Computed values

With LAK on r2SCAN geometries, we obtain for an O atom (bonded to 3 In and 1 Ga; 3.59 Å from the defect) at interstitial H (charge -1; as a hydroxyl; nearest metals In at 2.7 Å, In at 2.8 Å, In at 2.8 Å, Ga at 2.8 Å and Ga at 2.9 Å) in amorphous InGaZnO4 of low density (4.75 g/cm³) (remark: such values missed their lab check; a learned potential made the glass; it may ionize in a larger cell; metals trap two of the electrons, and in HSE06 such forms are almost never as stable as charge +1; includes a lasting rearrangement of the glass; the sign means little, as η is near 1) a ¹⁷O NMR quadrupolar coupling parameter C_Q of 0.76 MHz.